Simulation summary

r2SCAN+rVV10 gives a free-standing (001) film of 6 cation layers cut from monoclinic (P21/c) HfO2 (2×1 cell, bare, doped with 2 Y for Hf and 1 O vacancy per 53 Å² cell, dopants in the second cation layer) (remark: not checked against measurements; includes a move of the O vacancy to the surface) a dissolution energy of bixbyite Y2O3 with displaced host cations forming monoclinic HfO2 of 0.383 eV per Y and a change in vacuum-level offset upon doping (face nearer the dopants minus far face) of -1.12 eV.
LDA on r2SCAN+rVV10 geometries predicts that a freestanding (-111)-oriented monoclinic ZrO2 (P21/c) thin film with a thickness of 6 cation layers (no surface passivation, Y incorporated on Zr sites of the second cation layer from the top, 2 per 44 Å² cell along with 1 oxygen vacancy) (remark: not checked against measurements) has a dissolution energy of bixbyite Y2O3 with displaced host cations forming monoclinic ZrO2 of 0.274 eV per Y and a change in vacuum-level offset upon doping (face nearer the dopants minus far face) of -0.47 eV.
one-shot HSE06 on r2SCAN+rVV10 orbitals and geometries gives a freestanding (-111)-oriented monoclinic Hf0.5Zr0.5O2 (P21/c) thin film with a thickness of 6 cation layers (Hf and Zr in alternate planes, bare, doped with 2 Y for Hf and 1 O vacancy per 44 Å² cell, dopants in the middle layers) (remark: not checked against measurements) a dissolution energy of bixbyite Y2O3 with displaced host cations forming monoclinic HfO2 of 0.728 eV per Y.
PBEsol on r2SCAN+rVV10 geometries predicts that an unsupported 8-cation-layer slab model of the (10-10) surface of α-Al2O3 (corundum, R-3c) (indexed on a 4.8 × 4.8 × 13.0 Å cell, 2×1 cell, bare, doped with 1 Y for Al per 123 Å² cell, dopants in the outermost cation layer) (remark: not checked against measurements) has a solution energy (taking up bixbyite Y2O3 and giving off corundum) of -0.375 eV per Y and a change in vacuum-level offset upon doping (face nearer the dopants minus far face) of -0.44 eV.